Within r2SCAN+rVV10, the (112) surface of BaSnAs2 [I-42d] (remark: perhaps lowered by a distortion) is found to have a surface energy of 0.7 J m⁻².